crystal & symmetry & system & theory & average surface energy [J/m2] & tensile surface stress averaged over both faces and all in-plane directions [N/m] \\
\hline
tetragonal VW2Mo5 (100) surface & I4/mmm, #139 & terminated by VW2Mo over 4 Mo and, on the other side, terminated by 4 Mo over VW2Mo & r²SCAN & 3.81 & 3.2 \\
LaCo4B & P6/mmm & (10-10) surface, ending in half a plane of La2Co2 over CoB & r²SCAN & 1.66 & 2.1 \\